We ran scalar-relativistic r2SCAN on a single gas-phase pair of neutral Na and Hf atoms (lowest electronic state found, relative to the separated-atom limit) (remark: not checked against measurements; lacks spin-orbit coupling, which matters here) and found that its potential energy of interaction with the atoms 0.9 Å apart is 138.6 eV, its potential energy of interaction with the atoms 1 Å apart is 91.65 eV, its potential energy of interaction with the atoms 1.1 Å apart is 61.57 eV, its potential energy of interaction with the atoms 1.2 Å apart is 41.53 eV, its potential energy of interaction with the atoms 1.3 Å apart is 28.05 eV and its potential energy of interaction with the atoms 1.4 Å apart is 18.99 eV.
We ran scalar-relativistic r2SCAN on a single gas-phase pair of neutral Si and Ta atoms (lowest electronic state found, relative to the separated-atom limit) (remark: not checked against measurements; lacks spin-orbit coupling, which matters here) and found that its potential energy of interaction with the atoms 0.9 Å apart is 184.3 eV, its potential energy of interaction with the atoms 1 Å apart is 117.0 eV, its potential energy of interaction with the atoms 1.1 Å apart is 73.71 eV, its potential energy of interaction with the atoms 1.2 Å apart is 46.57 eV, its potential energy of interaction with the atoms 1.3 Å apart is 29.55 eV and its potential energy of interaction with the atoms 1.4 Å apart is 18.68 eV.
When an isolated pair of neutral H and La atoms (lowest electronic state found, relative to the separate atoms) is calculated with scalar-relativistic Hartree-Fock (remark: not checked against measurements), the potential energy of interaction with the atoms 0.6 Å apart is 92.18 eV, the potential energy of interaction with the atoms 0.7 Å apart is 57.79 eV, the potential energy of interaction with the atoms 0.8 Å apart is 36.48 eV, the potential energy of interaction with the atoms 0.9 Å apart is 23.19 eV, the potential energy of interaction with the atoms 1 Å apart is 14.77 eV and the potential energy of interaction with the atoms 1.1 Å apart is 9.338 eV.
We ran scalar-relativistic Hartree-Fock on a single gas-phase pair of neutral Ti and Cr atoms (lowest electronic state found, relative to the separated-atom limit) (remark: not checked against measurements) and found that its potential energy of interaction with the atoms 1.1 Å apart is 41.11 eV, its potential energy of interaction with the atoms 1.2 Å apart is 27.25 eV, its potential energy of interaction with the atoms 1.3 Å apart is 18.78 eV, its potential energy of interaction with the atoms 1.4 Å apart is 13.34 eV, its potential energy of interaction with the atoms 1.5 Å apart is 9.784 eV and its potential energy of interaction with the atoms 1.6 Å apart is 7.310 eV.
When a single gas-phase pair of neutral Ge and Ta atoms (lowest electronic state found, relative to the separated-atom limit) is calculated with scalar-relativistic Hartree-Fock (remark: not checked against measurements), the potential energy of interaction with the atoms 0.8 Å apart is 467.7 eV and the potential energy of interaction with the atoms 0.9 Å apart is 286.1 eV.
When a single gas-phase pair of neutral N and Ta atoms (lowest electronic state found, relative to the separated-atom limit) is calculated with scalar-relativistic r2SCAN (remark: not checked against measurements), the potential energy of interaction with the atoms 0.5 Å apart is 760.7 eV, the potential energy of interaction with the atoms 0.6 Å apart is 418.6 eV and the potential energy of interaction with the atoms 0.7 Å apart is 234.9 eV.
When an isolated pair of neutral B and Ir atoms (lowest electronic state found, relative to the separate atoms) is calculated with scalar-relativistic MP2 (remark: not checked against measurements; lacks spin-orbit coupling, which matters here; far from CCSD(T), as second order isn't enough), the potential energy of interaction with the atoms 1.4 Å apart is -2.953 eV and the potential energy of interaction with the atoms 1.5 Å apart is -5.058 eV.
When a single gas-phase pair of neutral Y and Au atoms (lowest electronic state found, relative to the separated-atom limit) is calculated with scalar-relativistic LDA (remark: not checked against measurements), the potential energy of interaction with the atoms 0.8 Å apart is 666.7 eV, the potential energy of interaction with the atoms 0.9 Å apart is 402.7 eV, the potential energy of interaction with the atoms 1 Å apart is 246.9 eV, the potential energy of interaction with the atoms 1.1 Å apart is 153.9 eV, the potential energy of interaction with the atoms 1.2 Å apart is 96.92 eV and the potential energy of interaction with the atoms 1.3 Å apart is 61.25 eV.